r2SCAN+U gives Al4MnNiO9 [Cc] an elastic shear modulus of 143 GPa and a modulus of elasticity of 358 GPa.